Calculated properties

At the DFT-HSE06 level, Cd4SnSiO8 [F-43m] (remark: doubtful) shows a directional harmonic mean hole mass ⟨1/mh*⟩⁻¹ of 1.282 m_e.
At the TPSS level, Cs₂RbAgF₄ (cesium rubidium silver fluoride) [Immm, orthorhombic] (remark: doubtful: it includes the strain energy of another functional's geometry) shows a formation energy per atom of -2.16 eV/atom.
At the HSE06+D3(BJ) level, TiPtS₂Se₂ [P3m1, trigonal] ([11̄00] axis strained uniaxially by -2%) shows an atomic volume of 19.1 Å3/atom.
At the PET-OMAD-S (machine-learned potential) level, Zr₄GaZnC₂ (zirconium gallium zinc carbide) [P6̄m2, hexagonal] shows a formation energy per atom of -0.70 eV/atom.